Calculated properties

* hydroxyl-covered α-Al<sub>2</sub>O<sub>3</sub>(0001) surface bearing 15.3 bridging OH groups nm⁻², reaction O-H* + O-SiHCl2* → (O)2SiHCl* + HCl (later ligand exchange; following O-H* + SiHCl3 → O-SiHCl2* + HCl; the grafted Si is bonded to one O of the surface), 1.37 nm² cell: transition-state theory on ωB97M-V//r2SCAN+rVV10 (remark: r2SCAN+rVV10 missed its lab check on barriers; the products lie above the transition state) log10 of the rate constant of crossing the barrier in s⁻¹ (100 °C) 6.2, log10 of the rate constant of crossing the barrier in s⁻¹ (200 °C) 7.5, log10 of the rate constant of crossing the barrier in s⁻¹ (300 °C) 8.3, log10 of the rate constant of crossing the barrier in s⁻¹ (400 °C) 8.9
* the gas-phase dissociative electron attachment e⁻ + Ge(iPr)Cl3 → Ge(iPr)Cl2 + Cl⁻: ωB97M-V//ωB97X-D3(BJ) (remark: not checked against measurements) thermochemical threshold energy at 0 K 0.43 eV
* aqueous conversion of [Cd(C2H8N2)(H2O)4]²⁺ (octahedral, singlet, ligand bound by 2 amine N) to [Cd(C2H8N2)(H2O)2]²⁺ (tetrahedral, singlet, ligand bound by 2 amine N), balanced by liquid water; ligand, in any protonation state: ethylenediamine: LC-ωPBE-D3(BJ)/SMD//B3LYP-D4 with no outer waters (remark: not checked against measurements) standard Gibbs energy change at 25 °C 13.0 kJ/mol
* LaAuSb2 (P4/nmm), r2SCAN structure: r2SCAN+SOC + Boltzmann transport with a constant mean free path (remark: not checked against measurements; without dispersion, so weakly bound layers or chains may lie too far apart) transverse orbital magnetoresistance Δρ/ρ (averaged over three axes, with field times mean free path at 100 T nm) 2.0 %, transverse orbital magnetoresistance Δρ/ρ (averaged over three axes, with field times mean free path at 1000 T nm) 61 %, longitudinal orbital magnetoresistance Δρ/ρ (averaged over three axes, with field times mean free path at 100 T nm) 0.99 %, longitudinal orbital magnetoresistance Δρ/ρ (averaged over three axes, with field times mean free path at 1000 T nm) 13 %
* a-InGaZnO<sub>4</sub>, O atom (bonded to 3 Ga; 3.04 Å from the defect) at interstitial H (charge -1; as a hydroxyl; nearest metals Ga at 2.5 Å, Ga at 2.5 Å, Ga at 2.8 Å, Ga at 2.9 Å and In at 3.0 Å): DFT (r2SCAN) (remark: not checked against measurements; a learned potential made the glass; metals trap two of the electrons, and in HSE06 such forms are almost never as stable as charge +1; includes a lasting rearrangement of the glass; without the cell's charged background, about 0.2 eV higher per unit of positive charge; with the core hole its sign may differ) initial-state O 1s binding-energy shift (relative to its element's mean in the defect-free film) 0.03 eV, initial-state O 1s binding-energy shift (relative to the same atom without the defect) -0.87 eV
* C54 TiSi2 (Fddd), Y on Ti's site: DFT (r2SCAN) (remark: not checked against measurements) lowest principal value of the elastic dipole (positive if it expands the crystal) 12.4 eV, middle principal value of the elastic dipole (positive if it expands the crystal) 14.9 eV, highest principal value of the elastic dipole (positive if it expands the crystal) 18.8 eV
* zinc-blende InSb (F-43m), Sn on Sb's site, with the pure elements as reservoirs: r2SCAN+rVV10 with HSE06 band edges (remark: an unsure finite-size correction; not checked against measurements) formation energy with Fermi level in mid gap 0.94 eV, most stable charge with Fermi level in mid gap -1 e
* dissociation of adsorbed cyclo[C(CHCH<sub>2</sub>)CHCH(O)CHCHCH] into cyclo[C(CCH<sub>2</sub>)CHCH(O)CHCHCH]* and H* on Mo(111): harmonic transition-state theory on RPBE//rev-vdW-DF2 log10 of the forward rate constant in s⁻¹ (200 °C) 5.6, log10 of the forward rate constant in s⁻¹ (300 °C) 6.9, log10 of the forward rate constant in s⁻¹ (400 °C) 7.9, log10 of the backward rate constant in s⁻¹ (300 °C, per site at unit coverages) 6.8
* amorphous In-Zn oxide (In:Zn = 1:1), O atom (bonded to 4 In; 3.55 Å from the defect) at interstitial H (charge -1; as a hydroxyl; nearest metals Zn at 2.3 Å, In at 2.5 Å, In at 2.6 Å, In at 2.8 Å and In at 2.8 Å): HSE06 on r2SCAN geometries (remark: such values missed their lab check; a learned potential made the glass; metals trap two of the electrons, and in HSE06 such forms are almost never as stable as charge +1; includes a lasting rearrangement of the glass) quadrupole coupling C_Q of ¹⁷O -3.90 MHz
* aqueous H<sub>2</sub>O<sub>2</sub> oxidation of the Si–H bond in the SiGe model cluster Si(GeH<sub>3</sub>)<sub>3</sub>–H, 3 further explicit waters, etchant at 1 mol/L, multistep oxidation: r2SCAN-D4/SMD//B3LYP-D4 (remark: this method missed its lab check) Gibbs energy of the reactant complex relative to the separated reactants (25 °C) 27.2 kJ/mol, Gibbs energy of the intermediate relative to the separated reactants (adduct, 25 °C) 87.9 kJ/mol, Gibbs energy of the second transition state relative to the separated reactants (H-O forms, Si-H breaks and O-O breaks, 25 °C) 102.2 kJ/mol, Gibbs energy of the product complex relative to the separated reactants (25 °C) -384.6 kJ/mol
* NH<sub>2</sub> adsorbed on fluorinated rutile TiO<sub>2</sub>(110) with 5.2 terminal and 5.2 bridging F per nm², coverage 0.87 per nm², intact: r2SCAN+rVV10 (remark: the surface is metastable, as it has a lower form) deformation energy of the surface 0.92 eV, deformation energy of the adsorbate 0.08 eV, interaction energy of the deformed adsorbate and surface -1.61 eV, nonlocal dispersion term of the adsorption energy -0.16 eV, zero-point energy change on adsorption 0.14 eV, highest harmonic wavenumber of the adsorbate 3532 cm-1
* V_O + NH complex near the a-Al<sub>2</sub>O<sub>3</sub>/a-InGa<sub>3</sub>Zn<sub>2</sub>O<sub>8</sub> interface, 0.7 Å into the amorphous Al2O3 from interface 1: DFT (r2SCAN) (remark: one site in one model; shallow levels aren't counted; includes a wider rearrangement of the stack) stable charge with the Fermi level at the VBM of amorphous InGa3Zn2O8 2 e, stable charge with the Fermi level at the CBM of amorphous InGa3Zn2O8 0.00 e
* H/Ge(111), band of the bend of GeH bonded to three Ge (2 modes per cell) at the reacting site before the step AsH3(g) + H* → AsH2* + H2(g) (at a surface Ge atom), 1.2 nm² cell: DFT (PBEsol) (remark: not checked against measurements) infrared intensity (per cell, field normal to the surface) 0.0 km/mol
* aqueous cleavage of the Si-H bond of Si(SiH3)(PH2)(OH)-H (a cluster model of silicon with phosphorus) by water, 3 further explicit waters, in pure water, associative path: ωB97M-V/SMD//B3LYP-D4 (remark: this method missed its lab check; the change with temperature is unreliable) Gibbs energy barrier at 80 °C (largest rise from the reactants or any minimum reached first) 110.9 kJ/mol, log10 of the Eyring rate per bond in s⁻¹ (80 °C, in pure water) -3.5, Gibbs energy barrier at 160 °C (largest rise from the reactants or any minimum reached first) 124.5 kJ/mol, log10 of the Eyring rate per bond in s⁻¹ (160 °C, in pure water) -2.1
* gaseous CCl3O⁺, singlet, in loosely held pieces, cation of: trichloromethoxy radical: ωB97X-D3(BJ) zero-point energy 0.312 eV, lowest harmonic wavenumber 43 cm-1, highest harmonic wavenumber 2374 cm-1
* α-cristobalite SiO2(101) with 4.9 single silanols per nm², reaction O-SiMe2(NMe2)* → O-SiHMe2* + MeN=CH2 (β-hydride elimination; following O-H* + SiMe2(NMe2)2 → O-SiMe2(NMe2)* + HNMe2; the grafted Si is bonded to one O of the surface), 1.63 nm² cell: ωB97M-V//r2SCAN+rVV10 (remark: not checked against measurements) reaction energy (to the separated products) 2.34 eV, reaction energy (to the adsorbed products, before desorption) 2.08 eV, desorption energy of the gaseous product 0.26 eV